r2SCAN+rVV10 predicts that BaSr$_2$FeSn$_2$O$_9$ (space group P-3m1, no. 164) (remark: doubtful: it includes the strain energy of another functional's geometry) has a mixing energy relative to Sr$_3$FeSn$_2$O$_9$ and Ba$_3$FeSn$_2$O$_9$ in the P-3m1 structure of 1.828 meV per atom.